- monoclinic TaSn₂S₂Se₄ (C2/m): DFT-LDA theoretical VBM–CBM gap 0.00 eV